| formula | theory | remark | dissociation energy D_0 [eV] |
|---|---|---|---|
| the gas-phase dissociation ZrCp(NH2)⁺ → ZrCp⁺ + NH2 | ωB97M-V//ωB97X-D3(BJ) | not checked against measurements | 4.16 |